compound & symmetry & functional & net magnetic moment μ [μB/atom] \\
\hline
TlZr3F13 & P-3m1 & r2SCAN+rVV10 & 0.00 \\